PBEsol on HSE06 geometries gives Au replacing Ti in antiferrodistortive TiSrO₃ (charge -2, spin 1/2, about C1 symmetry, nucleus: Au with 6 O at 2.09 to 2.33 Å, part of the defect and with the most spin) (remark: transition-metal guests' couplings missed their lab check; this charge is never the stable one; some of the distortion may be the host's own; the orbital term is left out, and may be large) an isotropic ¹⁹⁷Au hyperfine coupling a of -108 MHz and an axial ¹⁹⁷Au hyperfine coupling b (A∥ = a + 2b) of -22.1 MHz.
DD-PBE0 on HSE06 geometries predicts that Au replacing Al in corundum (Al₂O₃) (charge -1, spin 1/2, about C1 symmetry, nucleus: Au with 6 O at 2.05 to 2.42 Å, part of the defect and with the most spin) (remark: transition-metal guests' couplings missed their lab check; the orbital term is left out, and may be large) has an isotropic ¹⁹⁷Au hyperfine coupling a of -171 MHz and an axial ¹⁹⁷Au hyperfine coupling b (A∥ = a + 2b) of -27.6 MHz.